Calculated properties

DFT (r2SCAN) run on Zr4IrCu (P4/mmm) finished: N(EF) = 0.62 per eV per atom
DFT (r2SCAN) run on La6FePd2 (P21/c) finished: N(EF) = 0.98 per eV per atom
DFT (r2SCAN) run on Ag2ZnIn (P4mm) finished: N(EF) = 0.26 per eV per atom
DFT (r2SCAN) run on Sc2CoAs (P21/m) finished: N(EF) = 0.27 per eV per atom
DFT (r2SCAN) run on Sr2In3Ge (Pmm2) finished: N(EF) = 0.36 per eV per atom
DFT (r2SCAN) run on Sr3Rh4Ga2 (C2/m) finished: N(EF) = 0.50 per eV per atom
DFT (r2SCAN) run on RhPt6Al (P4/mmm) finished: N(EF) = 1.07 per eV per atom
r²SCAN+rVV10 run on BaRh2Sb (R-3m) finished: N(EF) = 0.42 per eV per atom
DFT (r2SCAN) run on Ba2PdPt4As3 (P-4m2) finished: N(EF) = 0.50 per eV per atom
DFT (r2SCAN) run on SrMgRh (I4/mmm) finished: N(EF) = 0.45 per eV per atom
r²SCAN+rVV10 run on AgTe2 (Pa-3) finished: N(EF) = 0.59 per eV per atom
DFT (r2SCAN) run on Sr2Ag4GaSn3 (P-4m2) finished: N(EF) = 0.43 per eV per atom
DFT (r2SCAN) run on Mg5Au3 (P63/mcm) finished: N(EF) = 0.36 per eV per atom
DFT (r2SCAN) run on Ca6Au5Bi (Cmmm) finished: N(EF) = 0.48 per eV per atom
DFT (r2SCAN) run on LaThN2 (R-3m) finished: N(EF) = 0.33 per eV per atom
DFT (r2SCAN) run on Zr2TaC3 (Pnma) finished: N(EF) = 0.23 per eV per atom
DFT (r2SCAN) run on V13Rh3 (Amm2) finished: N(EF) = 0.67 per eV per atom
DFT (r2SCAN) run on La3Ag3Ga8 (Immm) finished: N(EF) = 0.22 per eV per atom
DFT (r2SCAN) run on HfRuAl (P-62m) finished: N(EF) = 0.66 per eV per atom
DFT (r2SCAN) run on NbCo3B2 (P6/mmm) finished: N(EF) = 0.44 per eV per atom
DFT (r2SCAN) run on Au4BiSb (F-43m) finished: N(EF) = 0.23 per eV per atom
DFT (r2SCAN) run on Pd6AuZn2 (P42/mnm) finished: N(EF) = 0.48 per eV per atom
DFT (r2SCAN) run on MnRhIr2 (I4/mmm) finished: N(EF) = 1.03 per eV per atom
DFT (r2SCAN) run on RuRh3Zn2 (P4/mmm) finished: N(EF) = 0.59 per eV per atom
DFT (r2SCAN) run on SrIrPdGa2 (I-4m2) finished: N(EF) = 0.42 per eV per atom
r²SCAN+rVV10 run on AgBi2SnSe5 (Cmc21) finished: N(EF) = 0.25 per eV per atom
DFT (r2SCAN) run on YMg2SnN (P4/mmm) finished: N(EF) = 0.043 per eV per atom
DFT (r2SCAN) run on BaMgAgGa2 (Imm2) finished: N(EF) = 0.50 per eV per atom
DFT (r2SCAN) run on Sc3Co2Ge7 (Cmmm) finished: N(EF) = 0.50 per eV per atom
DFT (r2SCAN) run on Mn3Au5 (P4/mmm) finished: N(EF) = 0.33 per eV per atom
r²SCAN+rVV10 run on Sr5Au2Bi5 (C2/m) finished: N(EF) = 0.36 per eV per atom
DFT (r2SCAN) run on RuAuAl2 (P4/mmm) finished: N(EF) = 0.26 per eV per atom